Au1 Pd2 Te6 (P-31m)
functional: LDA (VWN)
density of states within about 0.2 eV of the Fermi energy: 0.531 states/eV per atom